Calculations on SiGe (R-3m) with RPBE yield a cell volume per atom of 22.6 Å^3/atom.